RuO₂(ads) → RuO(ads) + O(ads) on the Ru(0001) surface by r2SCAN+rVV10//rev-vdW-DF2 (remark: this method puts whole depositions too far uphill) → ΔrE for separately adsorbed species -0.41 eV
Mo (110), bare, reaction GaMe3 → GaMe2* + Me* (GaMe3 = trimethylgallium) at a full inhibitor layer of (dimethylamino)trimethylsilane (bound by SiMe3(NMe2) → SiC5H14N* + ½ H2; 2.0 per nm²), less one molecule per cell,, simulation cell cross-section 1.54 nm² by rev-vdW-DF2//r2SCAN+rVV10 (remark: not checked against measurements) → reaction energy from the separated reactants to the adsorbed products -2.59 eV